DFT results

Mg4NiAu2 (R-3m, #166), (10-10) surface, 3.9 Å thick film by LDA (remark: doubtful: it includes the strain energy of another functional's geometry) -> surface energy 1.20 J/m2
Sr3RhIn3Sn2 (P-62m, #189) by HISS -> calculated band gap 0.00 eV
Rb2PdHg2Cl8 (C2/m, #12), neutral point defect Pd_Hg, vs. pure elements, 26 atoms/cell by optB88-vdW -> formation energy 1.13 eV
Hf3TaRu4 (P4/mmm, #123) by PBEsol -> density of states within about 0.4 eV of the Fermi level 0.602 states/eV per atom
InGaO3 II, point defect W_In, substituted fraction x = 1/8 by DD-r²SCANH -> calculated widest gap near the Fermi level 3.338 eV, calculated gap between filled and empty levels 0.655 eV, net spin moment of the cell 3 μB, largest spin moment on one atom 1.765 μB; vs experimental value: undoped InGaO3 (β-Ga2O3 type, C2/m): band gap = 3.3 eV (approximate)
La3Mn2Sb3O14 (R-3m, #166) by HISS -> calculated widest gap near the Fermi level 3.258 eV, calculated gap between filled and empty levels 3.258 eV, largest spin moment on one atom 4.478 μB
YbBO3 (R-3c), neutral B vacancy, 40-atom cell by PBEsol (remark: 4f levels left out; 4f moments left out) -> net spin moment of the cell 2.999 μB, largest spin moment on one atom 0.544 μB
Cs2RbMnO4 (Imm2), (100) surface, 9.4 Å film by PBEsol -> largest spin moment on one atom 1.448 μB
Sc3ZrGa12 (P4/mmm), neutral Ga vacancy (site 2 of 5), 32-atom cell, from the pure elements by PET-OMAD-S (machine-learned potential) -> formation energy 0.77 eV
La5NO2Se2S2 (C2/m) by M05 -> calculated band gap 3.31 eV
Zr4CSb2As (P-3m1), (11-20) surface, 9.0 Å film by r2SCAN -> mean distance to the nearest neighbour 2.536 Å, distance between the film's outermost nuclei 8.235 Å, shortest distance between two atoms 2.190 Å
ScNiCu (Cmcm), (100) surface, 5.9 Å film by HSEsol -> density of states within about 0.2 eV of the Fermi level 0.433 states/eV per atom